Task: estimate the PBEsol on HSE06 geometries result for an O vacancy with added N (charge +4; spin moment 1 μB; 0.4 Å into the amorphous SiO2 from the interface; nearest its centre are N at 0.0 Å, O at 1.1 Å and In at 2.7 Å) in a stack of a-SiO2/a-InGaZnO4 stack (remark: atoms' shifts narrowly missed their lab check; one small model of the interface; includes a wider rearrangement of the stack; atoms move off their sites; the passivant doesn't stay bonded at the defect).
Answer: initial-state O 1s binding-energy shift caused by the defect (one atom 3.7 Å from the defect's centre) 0.59 eV, initial-state Si 2p binding-energy shift caused by the defect (one atom 3.7 Å from the defect's centre) 1.21 eV, initial-state O 1s binding-energy shift caused by the defect (one atom 3.8 Å from the defect's centre) 1.29 eV and initial-state Si 2p binding-energy shift caused by the defect (one atom 3.8 Å from the defect's centre) 1.23 eV